Computed values

r2SCAN+rVV10 with HSE06 band edges predicts that a film of TiW (111) [bcc (111)] on MgI<sub>2</sub> (01-11) (remark: this method failed a lab check: a barrier's change between two metals on one substrate) has an n-type barrier height of 1.61 eV and a p-type barrier height of 2.52 eV. r2SCAN+rVV10 with HSE06 band edges predicts that AgMg (110)/wurtzite-type AlN (11−20) has an n-type barrier height of 2.79 eV. r2SCAN with HSE06 band edges predicts that TaCr2 on AlGaN2(0001) (remark: this method failed its lab check) has an n-type barrier height of 1.48 eV and a p-type barrier height of 2.70 eV. r2SCAN+rVV10 with HSE06 band edges gives a film of Co<sub>2</sub>MnAl (111) on La<sub>2</sub>O<sub>2</sub>Te (101) (remark: this method failed a lab check: a barrier's change between two metals on one substrate) an n-type barrier height of 1.27 eV and a p-type barrier height of 1.34 eV.